Task: estimate the ωB97M-V//ωB97X-D3(BJ) result for the gas-phase reaction MoOF4 + Si(CH3)(OSiH3)3 → Mo(OSi(OSiH3)3)(CH3)F4 (second reactant: a molecular model of a methyl; surface modeled: a low-k organosilicate).
Answer: Eckart tunneling correction factor for the highest transition state at 100 °C 1, Eckart tunneling correction factor for the highest transition state at 200 °C 1, Eckart tunneling correction factor for the highest transition state at 300 °C 1 and Eckart tunneling correction factor for the highest transition state at 400 °C 1

Q: What does r²SCAN+rVV10 give for an M-phase (P21/c) ZrO<sub>2</sub> (011) film with 8 layers of metal ions and vacuum on both sides (38 Å² surface cell, 1 HCl added to each of the top and bottom faces) (remark: not checked against measurements)?
A: The surface energy σ (mean of both faces, relative to the crystal and free HCl at 0 K) is 0.64 J/m², the relative energy (references: bulk monoclinic P21/c and free HCl, 0 K) is 187.9 meV per cation and the binding energy per adsorbed HCl relative to the pristine film (negative for favorable binding) is -2.762 eV.

Q: What does r²SCAN-D4//ωB97X-D3(BJ) give for the gas-phase dissociation SnMe3(acac) → SnMe3 + acac (acac: acetylacetonato) (remark: not checked against measurements)?
A: The bond dissociation energy at 0 K is 3.16 eV.

Task: estimate the PBEsol result for a single Co adatom on one layer of pseudomorphic W on Ru(0001) (remark: not checked against measurements; functionals disagree on its spin; the added element's arrangement is assumed).
Answer: E<sub>a</sub> for hopping along the fast-diffusion direction 0.267 eV